Computed values

Task: estimate the B3LYP-D4/C-PCM with no outer waters result for the [WOF<sub>2</sub>(OH)<sub>3</sub>]²⁻ dianion in the aqueous phase (octahedral, doublet).
Answer: shortest bond length from W to F 2.029 Å, longest bond length from W to F 2.079 Å, bond length from W to oxo 1.757 Å, shortest bond length from W to hydroxide 1.999 Å and longest bond length from W to hydroxide 2.032 Å